{"formula": "YTiBr6", "sg": "R3", "xc": "DFT (r2SCAN)", "remark": "doubtful: it includes the strain energy of another functional's geometry", "ΔH_mix relative to YBr3 (R-3) and TiBr3 (R-3) [meV per atom]": 31.62}